Calculated properties

We ran r²SCAN+D3(BJ) on aluminum monoselenide in P63mc and found that its bulk modulus is 31 GPa.
When Mo2Rh3Co3 in Amm2 is calculated with PET-OMat-S (machine-learned potential), the bulk modulus is 236 GPa.
We ran PET-OMat-S (machine-learned potential) on CuZrMg in P4/nmm and found that its bulk modulus is 66 GPa.
When CoZnCsH6 in P312 is calculated with LDA, the bulk modulus is 45 GPa.
When ZnMnF4 in Pnc2 is calculated with r²SCAN (remark: not the ground state), the bulk modulus is 96 GPa.
When Pb2CaS3 in P-3m1 (in the unit cell of CaSn2S3) is calculated with SevenNet-0 (machine-learned potential), the bulk modulus is 63 GPa.
We ran LDA on CrPt4Ni3 in I4/mmm and found that its bulk modulus is 275 GPa.
When NbCu in P4/nmm is calculated with SevenNet-l3i5 (machine-learned potential) (remark: doubtful: the cell is unstable against strain in DFT), the bulk modulus is 155 GPa.
When InTe2 in P-3m1 is calculated with HSE06, the bulk modulus is 50 GPa.
When La3Sb2Te in P63/mmc is calculated with PET-MAD-S 1.6 (machine-learned potential), the bulk modulus is 51 GPa.
We ran PET-MAD-S 1.6 (machine-learned potential) on ordered In0.25Ga0.75As0.75Sb0.25 in P3m1 (in the unit cell of InGa3P3Sb) and found that its bulk modulus is 84 GPa.
We ran PBEsol on Al2Ag5 in I4/mmm and found that its bulk modulus is 117 GPa.
We ran PET-OMat-S (machine-learned potential) on AuPd5 in P4/mmm and found that its bulk modulus is 157 GPa.
When BeSnPBi in Cc is calculated with PET-OMAD-S (machine-learned potential), the bulk modulus is 57 GPa.
We ran LDA on SnCdK2 in Cmcm and found that its bulk modulus is 19 GPa.
We ran PBEsol on Ru3Ta3GeSi2 in P-62m and found that its bulk modulus is 255 GPa.
When ordered Hg0.25Cd0.75Se0.25Te0.75 in Cm is calculated with PBEsol, the bulk modulus is 43 GPa.
When Ni3Cu2Co2 in Cm is calculated with SevenNet-l3i5 (machine-learned potential), the bulk modulus is 224 GPa.
We ran MACE-MPA-0 (machine-learned potential) on Ni12PdSn3 in P4/mmm and found that its bulk modulus is 172 GPa.
We ran PBEsol on GaNi2PtSc4 in R-3m and found that its bulk modulus is 118 GPa.
We ran r²SCAN on ordered Zr0.5Ti0.5NiSi in R3m and found that its bulk modulus is 162 GPa.
We ran r²SCAN on B2 GaRh and found that its bulk modulus is 209 GPa.
We ran r²SCAN on Mo4C3 in R-3m and found that its bulk modulus is 276 GPa.
When Na5FCl4 in I4/mmm is calculated with SevenNet-l3i5+D3(BJ) (machine-learned potential), the bulk modulus is 26 GPa.